Calculated properties

1. rhenium gallium silicide ReGaSi in P4/nmm: r²SCAN+rVV10 formation energy from the elements -0.34 eV/atom
2. orthorhombic GeSe: vdW-DF-cx formation energy from the elements -0.24 eV/atom; vs observed: formation enthalpy = -50.3 kJ/mol, or -0.261 eV/atom (298.15 K, fluorine combustion calorimetry)
3. Cl2F4N2O4 in Pm: r²SCAN+D4 formation energy from the elements -0.47 eV/atom
4. FOSc in Pmmn: r²SCAN+rVV10 formation energy from the elements -4.07 eV/atom
5. F6KP in R-3: r²SCAN+rVV10 formation energy from the elements -3.07 eV/atom; vs observed: F6KP (phase not stated): formation enthalpy = -2350.6 kJ/mol
6. intermetallic ScMg3 in Fm-3m: r2SCAN formation energy from the elements -0.03 eV/atom
7. Cl9Cs3GeMn2 in Amm2: r²SCAN+rVV10 formation energy from the elements -1.87 eV/atom
8. SrY2S2F4 in I4mm: optB86b-vdW formation energy from the elements -3.42 eV/atom
9. yttrium ruthenium rhodium iodide Y2RuRhI in P63mc: r²SCAN+rVV10 formation energy from the elements -0.75 eV/atom
10. Hg5Cd3Se4 in P3m1: r²SCAN+rVV10 formation energy from the elements -0.35 eV/atom
11. GaReNCl7 in Cm: rev-vdW-DF2 formation energy from the elements -0.82 eV/atom
12. palladium zirconium telluride PdZrTe4 in Pc: r2SCAN formation energy from the elements -0.62 eV/atom